a-Al2O3 (7.2 OH/nm²), reaction C3H9OSi* + H* → C3H10OSi at a full inhibitor layer of chlorotrimethylsilane (bound by SiMe3Cl + H* → SiC3H9* + HCl; 2.7 per nm²), surface cell area 1.11 nm² | r2SCAN+rVV10 (remark: one patch of a glass that a learned potential made; the slab has a lower form) | dTS(H–O) of the bond formed in the reaction: 1.16 Å | dTS(O–H) of the bond cleaved in the reaction: 1.27 Å | dTS(O–Al) of the bond cleaved in the reaction: 1.94 Å | lower limit on the imaginary-mode wavenumber at the TS: 823 cm-1 | zero-point energy (ZPE) correction to the activation barrier: -0.11 eV
methyl-modified amorphous SiO2 (SiOCH surrogate, 2.8 Si-CH3 and 1.4 OH groups/nm²) with O-H* converted to O-MoO2Br* by MoO2Br2 through HBr elimination, reaction MoO2Br* + H2 → MoHOBr(OH)*, surface cell area 1.45 nm² | r2SCAN+rVV10 (remark: one patch of a glass that a learned potential made; the slab may have a lower form) | dTS(H–O) of the bond formed in the reaction: 1.21 Å | dTS(Mo–H) of the bond formed in the reaction: 1.86 Å | H-H distance at the transition state, for a bond that the reaction breaks: 1.11 Å | lower limit on the imaginary-mode wavenumber at the TS: 1517 cm-1